Calculations on one C atom replacing one Si atom at the (3,1)-type single Shockley SF on (0001) in hexagonal SiC (P63mc) (4H polytype, Zhdanov numbers counted towards the Si face, charge 0, relative to its cubic site in the bulk) with r2SCAN (VASP) (remark: not checked against measurements) yield a relative defect energy ΔE at a cubic (k) site 0.9 Å from the fault mid-plane towards the anion-polar face of 0.017 eV, a site energy at 1.6 Å from the fault center toward the cation face (hexagonal stacking) of 0.050 eV, a relative defect energy ΔE at a cubic (k) site 3.5 Å from the fault mid-plane towards the anion-polar face of -0.009 eV, a site energy at 4.1 Å from the fault center toward the cation face (hexagonal stacking) of 0.027 eV and a site energy at 14.2 Å from the fault center toward the cation face (hexagonal stacking) of 0.043 eV. With HSE06 on r2SCAN geometries (VASP), we obtain for Cd_Ga at the (111) intrinsic stacking fault in cubic GaAs (F-43m) (charge -1, relative to its site in the bulk on the polar fault's lower-energy side) (remark: not checked against measurements; uncertain by about 0.005 eV from the potential step across the fault) a site energy at 0.4 Å from the fault center toward the cation face (hexagonal stacking) of -0.034 eV and a segregation energy E_seg (negative if favourable) in locally hexagonal stacking, 2.9 Å from the fault centre on the anion-face side of -0.025 eV. With HSE06 on r2SCAN geometries (VASP), we obtain for the Zr-on-Ge substitutional defect at the (0001)-plane I3 (T2) SF in hexagonal Ge (P63/mmc) (charge 0, relative to its site in the bulk) (remark: not checked against measurements; a lower structure may be missing) an E_seg (hexagonal stacking, 1.2 Å from the fault midplane) of 0.337 eV, a site energy at 2.1 Å from the fault center (cubic stacking) of 0.000 eV and a site energy at 4.5 Å from the fault center (cubic stacking) of -0.005 eV. With PBEsol on rescaled r2SCAN geometries (VASP), we obtain for Mn_Ga at the (111) intrinsic stacking fault in cubic GaP (F-43m) (charge -1, relative to its site in the bulk on the polar fault's lower-energy side) (remark: not checked against measurements; uncertain by about 0.005 eV from the potential step across the fault) a site energy at 0.4 Å from the fault center toward the cation face (hexagonal stacking) of -0.012 eV and a segregation energy E_seg (negative if favourable) in locally hexagonal stacking, 2.8 Å from the fault centre on the anion-face side of -0.016 eV. With PBEsol on rescaled r2SCAN geometries (VASP), we obtain for Cd_Al at the (111) intrinsic stacking fault in cubic Al (Fm-3m) (relative to its site in the bulk) (remark: not checked against measurements) an E_seg (hexagonal stacking, 1.2 Å from the fault midplane) of -0.020 eV and a site energy at 3.5 Å from the fault center (cubic stacking) of 0.018 eV. With HSE06 on r2SCAN geometries (VASP), we obtain for Si-site Se at the (111) ESF in cubic Si (Fd-3m) (charge 0, relative to its site in the bulk) (remark: not checked against measurements) a site energy at 1.2 Å from the fault center (cubic stacking) of -0.094 eV, an E_seg (hexagonal stacking, 2.0 Å from the fault midplane) of 0.054 eV and a site energy at 5.1 Å from the fault center (cubic stacking) of -0.118 eV.